[CCSD(T)//ωB97X-D3(BJ)] electron-attachment-induced fragmentation of vapor-phase SiH2I2 into SiHI2⁻ and neutral H (remark: not checked against measurements): thermochemical threshold energy at 0 K = 0.89 eV
[B2GP-PLYP-D3(BJ)//ωB97X-D3(BJ)] the gas-phase dissociative electron attachment e⁻ + Ta(iPr)F4 → Ta(iPr)F3⁻ (rearranged) + F (remark: not checked against measurements): thermochemical threshold energy at 0 K = 4.95 eV
[ωB97X-D3(BJ)] gaseous B(OEt)2⁻, singlet, anion of: diethoxoboron: zero-point energy = 3.908 eV
[one-shot HSE06 on r²SCAN+rVV10 orbitals and geometries] free-standing wurtzite (P6_3mc) GaN(10-10) slab with 3 cation layers, bare (remark: not checked against measurements; the k-mesh can miss a band edge): electron affinity (from the bulk band edge, mean of both faces) = 3.51 eV
[rev-vdW-DF2//r²SCAN+rVV10] fluorinated anatase TiO2(101) (10.3 F nm⁻²), reaction Ti* + F* + Hacac(g) → Ti(acac)* + HF(g) at a top Ti atom (originally bonded to 4 O and 2 F), 1.16 nm² cell (remark: not checked against measurements): reaction energy of the ligand's uptake = -0.10 eV
[DFT (PBEsol)] manganese at the [1-10] tilt Σ11 (113) symmetric coincidence-site-lattice grain boundary in FCC Ir, one solute atom per 0.86 nm² (remark: only its sign in r2SCAN was checked against measurements): Rice-Wang change in the work of separation per solute atom (negative if embrittling) (solute left where the cleavage finds it) = -0.04 eV
[a collision-limit estimate on ωB97M(2)//PBE0-D3(BJ)] gas-phase reaction Zn(acac)2(NHMe2) → Zn(acac)2 + HNMe2, acac: acetylacetonato (remark: not checked against measurements): log10 of an upper bound on the high-pressure rate constant in s⁻¹ (200 °C) = 11.7, log10 of an upper bound on the high-pressure rate constant in s⁻¹ (300 °C) = 12.8
[PBE0-D3(BJ)//ωB97X-D3(BJ)] the gas-phase dissociative ionization e⁻ + RuCpCl → RuCp + Cl⁺ + 2 e⁻ (remark: not checked against measurements): thermochemical threshold energy at 0 K = 17.86 eV
[HSE06 (partly with r²SCAN force constants) + T-matrix and Boltzmann transport] β-silicon carbide, substitutional W impurity at the Si site, charge +2, no free-carrier scattering, 1e20 defects/cm³ (remark: the same calculation in r2SCAN missed its lab check on dopants that give free carriers; the defect's scattering is probably a little low; from a small supercell, whose images affect the defect strongly): lattice thermal conductivity at 200 K = 190 W/(m K), lattice thermal conductivity at 400 K = 136 W/(m K), lattice thermal conductivity at 600 K = 106 W/(m K)
[rev-vdW-DF2] individual iridium atom adsorbed on TiN(111) with a full oxygen adlayer continuing the nitrogen sublattice (remark: the same calculation in r2SCAN+rVV10 missed its lab check on metal adatoms; the adatom is metastable, as it's lower once it enters or rearranges the surface; an idealized termination): adsorption energy from the free atom (negative if bound) = -3.134 eV
[HSE06-D3(BJ)//r²SCAN+rVV10] MgF2(110) slab, reaction Mg* + DME(g) → Mg(DME)* (DME = 1,2-dimethoxyethane) at a top Mg atom (originally bonded to 5 F), 1.58 nm² cell (remark: not checked against measurements): reaction energy of the ligand's uptake = -1.98 eV
[r²SCAN on r²SCAN+rVV10 geometries] (0001) face of beta-Si3N4 bearing 6.0 NH2 and 6.0 NH species per square nanometre, Al atom (in C4H10Al; bonded to 2 C, and to 3 N of the surface) of the adsorbed product of the step N-H* + AlEt3 → N-AlEt2* + C2H6, coverage 0.67 per nm² (remark: the product may have lower forms): Bader charge of Al (ground state) = 2.34 e, Bader charge of Al (with the core hole, counting its charge) = 2.40 e, adsorbate's gain of Bader electrons with the core hole (which overstates the charge transfer) = 0.42